monoclinic ScNiP (scandium nickel phosphide) (P2₁/m, no. 11) / DFT-r2SCAN / reflectance (450 nm): 46 % / reflectance (550 nm): 47 % / reflectance (633 nm): 50 % / reflectance (650 nm): 50 %
Cs2Ag2PbBr6 (C2/m) / r2SCAN+rVV10 / electron mass (along b): 0.35 m_e / electron mass (normal to the ab plane): 0.36 m_e / electron mass (along a): 0.48 m_e
Ru2SeS3 (P21) / DFT-r2SCAN / distance to the next valence band: 0.00 eV
rhombohedral Ca-Sc-Pd-Zn compound CaSc₂Pd₄Zn (R3̄m, no. 166) / DFT-r2SCAN / shear modulus: 24.2 GPa / Young's modulus: 64.9 GPa / Poisson ratio: 0.34 / density: 7.18 g/cm³ / hydrostatic bulk modulus: 53.5 GPa / universal anisotropy index: 1.4
monoclinic Ba₆Bi₃P (barium bismuth phosphide) (P2₁/c, no. 14) / r2SCAN+rVV10 shifted to the HSE06 gap / refractive index at 589 nm (nearly perpendicular to the bc plane): 3.62 / refractive index at 589 nm (along b): 3.83 / refractive index at 589 nm (at 6° from c): 3.81
orthorhombic Pd₃S (palladium sulfide) (Cmcm, no. 63) / DFT-r2SCAN / permittivity at 633 nm (ε1): -6.4 / permittivity at 633 nm (ε2): 14
monoclinic TlMgFeCl₅ (thallium magnesium iron chloride) (C2/c, no. 15) / r2SCAN+U+rVV10 / Curie Weiss temperature: -3.0 K
GdHI2 (P63/mmc) / r2SCAN+rVV10 / net magnetic moment: 0.00 μB/atom